Simulation summary

* Cd₄HgS₄Te (Imm2, No. 44): PBEsol theoretical direct gap Eg,dir 0.212 eV
* Hf₂S₂SeTe (Pm, No. 6): HSE12s theoretical direct gap Eg,dir 0.579 eV
* CdLi₂MgN₂ (R3m, No. 160), using the Li₂MgZnN₂ cell parameters: PBEsol theoretical direct gap Eg,dir 0.945 eV
* Ag₂SbScSe₄ (Ama2, No. 40): WC theoretical direct gap Eg,dir 0.733 eV
* Ca₂O₆ScTa (Fm-3m, No. 225): LDA theoretical direct gap Eg,dir 3.069 eV
* BiO₂Sr₂Te₃Y (Cm, No. 8), biaxial ε∥ = +2.4%, (001) plane: HSE06 theoretical direct gap Eg,dir 2.569 eV, E(ε) − E(0) 5.943 meV/atom, average in-plane stress (σxx + σyy)/2 (tensile > 0) 1.393 GPa
* Ge₃STe₂ (Cm, No. 8): HSE06 theoretical direct gap Eg,dir 1.040 eV
* AlLaO₆ScY (R3, No. 146), -0.5% strain applied along the [11-20] axis: r²SCAN+rVV10 theoretical direct gap Eg,dir 4.903 eV
* Ag₂CdGa₂S₈Zn₃ (P1, No. 1): revPBE0 theoretical direct gap Eg,dir 3.450 eV
* Hf₂O₈SnZr (P-42m, No. 111): mBEEF theoretical direct gap Eg,dir 4.251 eV
* CdZn3GeO6 (R3m), on the lattice of CdZn3SnO6: evGW0@r²SCAN theoretical direct gap Eg,dir 1.140 eV
* FScSe (C2/m, No. 12): DSH theoretical direct gap Eg,dir 3.135 eV
* Kr (Im-3m, No. 229), at p = 2 GPa: LDA+SOC theoretical direct gap Eg,dir 6.571 eV [measured: Kr (solid, Fm-3m) at ambient pressure: band gap 11.6 eV (single crystal)]
* CI₂Se₄ (Pna2₁, No. 33), at p = 2 GPa: HISS theoretical direct gap Eg,dir 2.597 eV, harmonic average of the effective mass of holes over crystal directions 1.432 mₑ
* CdHgMgS₄Zn (Pmm2, No. 25), using the MgCdZnHgSe₄ cell parameters: SCAN+rVV10 theoretical direct gap Eg,dir 1.082 eV
* Ge₂O₇Sc₂ (C2/m, No. 12), at p = 9 GPa: GW (G0W0@HSE06) theoretical direct gap Eg,dir 7.590 eV
* N₂O₅Ti₄ (I4cm, No. 108): r²SCAN+D3(BJ)-ATM theoretical direct gap Eg,dir 1.776 eV
* Mg2Pb2ZnSe5 (Imm2): HSE06 theoretical direct gap Eg,dir 1.912 eV
* SbSe2 (C2/m), started as C2/m: SCAN0 theoretical direct gap Eg,dir 2.018 eV
* Ga₄GeO₁₄Si₃ (R-3m, No. 166): HSE06 theoretical direct gap Eg,dir 4.167 eV, median of the energy distribution of optical transitions 12.78 eV
* C₅H₁₃O₃P (P2₁/c, No. 14): r²SCAN+rVV10 theoretical direct gap Eg,dir 5.366 eV
* C₆N₆Na₂Pt (P-31m, No. 162): HSE06 theoretical direct gap Eg,dir 7.244 eV
* N₃NbSr₃ (Cmcm, No. 63), using the Ca₃NbN₃ cell parameters: LDA theoretical direct gap Eg,dir 0.916 eV
* AlN₂Y (C2/m, No. 12): HSE06@PBE theoretical direct gap Eg,dir 2.790 eV
* F₂TeTh (Pmmn, No. 59): r2SCAN theoretical direct gap Eg,dir 1.677 eV
* Ga₂In₂SSe₃ (Pm, No. 6), biaxial ε∥ = -1.2%, (001) plane: HSE06+D3 theoretical direct gap Eg,dir 1.836 eV, harmonic average of the effective mass of holes over crystal directions 0.390 mₑ
* Cd2SeTe (P3m1), +1.5% shear strain between [0001] and [11-20]: HSE06 theoretical direct gap Eg,dir 1.038 eV, E(ε) − E(0) 0.289 meV/atom, shear stress σs 0.192 GPa
* Ca₃MoO₆ (C2/m, No. 12): TM theoretical direct gap Eg,dir 2.465 eV
* B₄In₃O₁₂Y (R32, No. 155), at p = 16 GPa: evGW@r²SCAN theoretical direct gap Eg,dir 7.350 eV
* BiS₃Sc (R3c, No. 161), biaxial ε∥ = +1%, (0001) plane: HSE06 theoretical direct gap Eg,dir 2.567 eV, E(ε) − E(0) 1.310 meV/atom, average in-plane stress (σxx + σyy)/2 (tensile > 0) 0.994 GPa
* Al6N5As (R3), +1% biaxial strain in the (0001) plane, other dimensions held: TASK theoretical direct gap Eg,dir 3.486 eV
* K3SbO4 (P-43n): HSE06 theoretical direct gap Eg,dir 4.452 eV